{"formula": "gas-phase dissociative electron attachment e⁻ + AlH(SiMe3) → Al(SiMe3) + H⁻", "xc": "B2GP-PLYP-D3(BJ)//ωB97X-D3(BJ)", "remark": "not checked against measurements", "thermochemical threshold Eth(0 K) [eV]": 1.77}
{"formula": "OH-terminated amorphous HfO2 (6.7 OH nm⁻²)", "case": "reaction O-H* + HfCp(NMe2)3 → O-Hf(C5H5)(NMe2)2* + HNMe2 (HfCp(NMe2)3 = (cyclopentadienyl)tris(dimethylamido)hafnium) at a full inhibitor layer of pyrrole (bound by pyrrole + OH* → C4H4N* + H2O; 3.3 per nm²), less one molecule per cell,, in-plane cell area 1.19 nm², pressure of the gas 10 Pa", "xc": "transition-state theory on optB88-vdW//r²SCAN+rVV10", "remark": "not checked against measurements; an unconfirmed saddle; one patch of a glass that a learned potential made; with estimated vibrations", "log10 k_fwd (k_fwd in s⁻¹, adsorbed reactant) at 250 °C": -4.3}
{"formula": "amorphous In-Ga-Zn oxide (In:Ga:Zn = 4:2:3)", "case": "In atom (bonded to 5 O; 3.68 Å from the defect) at interstitial H (charge -1; as a hydroxyl; nearest metals Zn at 2.3 Å, Zn at 2.5 Å, Zn at 2.7 Å, In at 2.7 Å and In at 2.8 Å)", "xc": "r²SCAN", "remark": "such values missed their lab check, which had only other elements; a learned potential made the glass; it may ionize in a larger cell; metals trap two of the electrons, and in HSE06 such forms are almost never as stable as charge +1", "¹¹⁵In C_Q [MHz]": 117, "asymmetry ηQ of the quadrupole coupling tensor": 0.47}
{"formula": "gaseous Al(CH2Ph)Cl2", "case": "name: (benzyl)dichloroaluminium", "xc": "B2GP-PLYP-D3(BJ)//ωB97X-D3(BJ)", "vertical ionization energy [eV]": 8.71, "AIE [eV]": 8.31}
{"formula": "solid Ga2(C2H7N2)2(Me)4 (C2H7N2 has SMILES CN(C)[NH-])", "case": "P-1 molecular crystal with 1 formula unit in the primitive unit cell", "xc": "rev-vdW-DF2", "mean Ga–C bond distance [angstrom]": 1.977, "mean Ga–N bond distance [angstrom]": 2.043, "shortest C···H contact between neighbouring molecules [angstrom]": 2.89, "min. intermol. C-C dist. [angstrom]": 3.48, "min. intermol. H-H dist. [angstrom]": 2.36}
{"formula": "splitting of Al(CH3)ClF* into AlClF* and CH3* on the RuAl(100) surface with aluminum as the outermost layer", "xc": "r²SCAN+rVV10//rev-vdW-DF2", "remark": "the same calculation in rev-vdW-DF2 missed its lab check; no saddle, as the path falls straight to the products", "maximum energy along the proposed reaction path, relative to the adsorbed reactant [eV]": 1.49, "highest energy on the proposed pathway, relative to the vapour-phase reactant [eV]": -1.05}
{"formula": "amorphous indium zinc oxide with an atomic In:Zn ratio of 1:5", "case": "O atom (bonded to 2 In and 2 Zn; 3.29 Å from the defect) at interstitial H (charge -1; as H on metal; nearest metals Zn at 1.7 Å, Zn at 1.7 Å, In at 2.7 Å, In at 3.0 Å and Zn at 3.0 Å)", "xc": "LAK on r²SCAN geometries", "remark": "such values missed their lab check; a learned potential made the glass; usually not the lowest form at this charge", "NQCC C_Q for ¹⁷O [MHz]": 2.17}
{"formula": "tantalum disilicide (TaSi2)", "sg": "#180", "case": "silicon-site carbon (C_Si)", "xc": "r²SCAN", "remark": "not checked against measurements", "defect formation energy relative to the lowest-energy C site at the Ta-rich limit where a native defect becomes spontaneous [eV]": 0.00, "defect formation energy relative to the lowest-energy C site at the Si-rich limit where a native defect becomes spontaneous [eV]": 1.93, "relative formation energy of C (most stable site = 0) at chemical potentials midway between the two limits [eV]": 0.00}
{"formula": "zirconium (Zr)", "sg": "#194", "case": "diffusion of interstitial oxygen, highest saddle point along the three-dimensional migration path, O with 3 Zr in its first coordination shell", "xc": "r²SCAN", "remark": "rough, from a coarse k-mesh", "relaxation volume ΔV_rel [Å3]": 9.7}
{"formula": "beta-Si3N4", "sg": "P63/m", "case": "C on Si's site next to Ti on Si's site, charge +1, C1 symmetry, atom: the defect's C, with 3 N as neighbours", "xc": "r²SCAN", "largest principal self-force constant with all other atoms frozen [eV/Å²]": 54.8, "second-largest eigenvalue of the single-atom Hessian (all other atoms frozen) [eV/Å²]": 51.5, "self-force constant along the softest principal axis with the rest of the lattice frozen [eV/Å²]": 17.1}
{"formula": "SiO2/Si(110) system with nitrogen incorporation", "case": "model's 5 Si atoms bonded to three Si and one N in the Si in a stack", "xc": "PBEsol on HSE06 geometries", "remark": "atoms' shifts narrowly missed their lab check; one small model of the interface; the frozen core made Si's shifts 12% too large in test molecules", "mean Si 2p chemical shift (initial state) from the average binding energy in the bulk-like Si region [eV]": 0.28, "minimum Si 2p binding energy shift without final-state screening, measured from the average line inside the silicon [eV]": -0.11, "initial-state Si 2p binding energy shift (maximum value, zero at the mean line inside the Si) [eV]": 0.75}
{"formula": "Cl-decorated O vacancy near the interface of amorphous SiO2 on amorphous InGaZnO4", "case": "distance from interface 2 into the amorphous InGaZnO4: 1.2 Å", "xc": "HSE06", "remark": "one site in one model; an unsure charge correction; not checked against measurements", "binding energy Eb referenced to an isolated Cl atom, positive for a bound state, with the defect charge unchanged at -1 [eV]": 2.83}
{"formula": "gaseous Si(OMe)3(OPh)", "xc": "PBE0-D3(BJ)", "magnitude of the dipole moment [D]": 0.98, "HOMO level [eV]": -6.58, "calculated ε_LUMO − ε_HOMO [eV]": 6.40, "zero point energy [kJ/mol]": 590.7, "standard-state entropy at 298 K [J/(mol K)]": 548, "ω of the strongest IR band (harmonic) [cm^-1]": 1152}
{"formula": "MoOI on Mo(110)", "xc": "detailed balance with unit sticking on r²SCAN+rVV10//rev-vdW-DF2", "remark": "the same calculation in rev-vdW-DF2 missed its lab check on binding energies", "log10 of the desorption rate constant in s⁻¹ at 200 °C": -50.8, "log10 of the desorption rate constant in s⁻¹ at 300 °C": -38.7, "log10 of the desorption rate constant in s⁻¹ at 400 °C": -30.2}
{"formula": "chlorine incorporated in place of oxygen in an amorphous Ga-Zn-O network (Ga-to-Zn ratio of 1 to 2)", "case": "O site originally coordinated by Ga (1.85 Å) and three Zn (1.97, 2.02, 2.12 Å), EF at the CBM, referenced to ½Cl2 and ½O2", "xc": "DD-PBE0", "remark": "a learned potential made the glass; not checked against measurements; one site in one model", "formation energy in charge state +1 [eV]": 2.50}
{"formula": "otherwise H-covered Ge(001)-2×1", "case": "reaction B2H6(g) → BH3* + BH3(g) (dissociative adsorption; one BH3 stays on the Ge atom) at the two atoms of one dimer (bare Ge and bare Si), 2.56 nm² cell", "xc": "r²SCAN+rVV10", "remark": "the saddle covers only part of the step", "TS distance between the B and Ge atoms that become bonded [angstrom]": 2.57, "TS bond length of the B–B bond that is cleaved [angstrom]": 1.84, "transition-state interatomic distance of the B–H bond broken in the reaction, smaller of two values [angstrom]": 1.33, "transition-state interatomic distance of the B–H bond broken in the reaction, larger of two values [angstrom]": 1.64, "lower bound on ν‡ (imaginary mode, absolute value) [cm^-1]": 290}
{"formula": "Zn(C2H5)F* → Zn(C2H5)* + F* on Ru(0001)", "xc": "optB88-vdW//rev-vdW-DF2", "remark": "this method puts whole depositions too far uphill", "energy of reaction with all species adsorbed separately [eV]": -0.04}
{"formula": "amorphous InGaZnO4 of low density (4.75 g/cm³)", "case": "In atom (with a share of the trapped electrons; neighbours O at 2.14, 2.16 and 2.19 Å; nearest metal Zn at 2.57 Å; 2.28 Å from the defect) at an O vacancy (charge 0; the missing O was bonded to 1 In, 1 Ga and 2 Zn; nearest metals Zn at 2.1 Å, Ga at 2.2 Å, In at 2.3 Å, Zn at 2.4 Å and Zn at 3.0 Å)", "xc": "HSE06 ΔSCF on r²SCAN geometries", "remark": "not checked against measurements; a learned potential made the glass", "In 3d BE shift vs. mean In BE of the defect-free film [eV]": -0.65}
{"formula": "the reaction 1/2 [RhCl(CO)2]2(g) → Rh(s) + 1/2 Cl2(g) + 2 CO(g)", "xc": "ωB97M(2) with measured sublimation enthalpies", "remark": "the same calculation in ωB97M-V missed its lab check", "ΔrH(298 K) [eV]": 2.09}
{"formula": "SiO2 in the amorphous state", "case": "one Ar atom, at the bottleneck of one simulation cell, within a ring of 8 Si and 8 O, centered 2.03 Å from the nearest atom of the unperturbed glass, shortest contact Ar···O 2.62 Å", "xc": "r²SCAN+rVV10", "remark": "a learned potential made the glass", "length of the jump through the saddle point [angstrom]": 7.2, "max net atomic shift over the hop (glass atoms only) [angstrom]": 0.3, "Em of that single hop from its higher-energy site (coarser settings) [eV]": 0.97, "ΔE‡ for that one hop from the deeper to the shallower site (coarser settings) [eV]": 1.46}
{"formula": "CsCl-type OsAl", "case": "r²SCAN geometry", "xc": "PBEsol", "product of bulk resistivity and electron mean free path, ρ₀λ, for constant mean free path [×10⁻¹⁶ Ω m²]": 5.53}
{"formula": "the aqueous conversion of [Fe(C6H5O2)(H2O)4]²⁺ (octahedral, sextet, ligand bound by 1 phenolic O and 1 phenolic OH, protonated at coordinated phenolic O) to [Fe(C6H5O2)(H2O)5]²⁺ (octahedral, sextet, ligand bound by 1 phenolic O, protonated at phenolic O)", "case": "balanced by liquid water; ligand, in any protonation state: catecholate", "xc": "PBE0-D3(BJ)/SMD//B3LYP-D4 with no outer waters", "remark": "not checked against measurements; a ligand is largely a radical, so the oxidation state is only formal", "standard Gibbs energy difference (products − reactants) at 25 °C [kJ/mol]": 3.1}
{"formula": "clean Ir(111)", "case": "C atom (in C5H5Ru; bonded to H, 2 C and Ru; one of 5 alike) of the adsorbed product of the step RuCp2 → Ru(C5H5)* + C5H5*, 0.98 nm⁻² coverage", "xc": "r²SCAN+rVV10", "remark": "the product may have lower forms", "d_C-H [angstrom]": 1.08, "smallest bond length d(C–C) [angstrom]": 1.42, "d_max(C–C) [angstrom]": 1.43, "d_C-Ru [angstrom]": 2.23, "vertical offset Δz from the highest non-H atom of the pre-adsorption surface [angstrom]": 3.8}
{"formula": "the aqueous cleavage of the Ge-O bond of GeF3-OSiH3 (a cluster model of SiGe's oxide) by HF with H3O⁺", "case": "3 further explicit waters, etchant at 1 mol/L, its parts already together, associative path", "xc": "ωB97M-V/SMD//B3LYP-D4", "remark": "this method missed its lab check; no saddle was found, so a constrained structure stands in for it", "TS1 electronic energy relative to infinitely separated reactants (Ge-F bond forming, H transferring) [kJ/mol]": -31.3}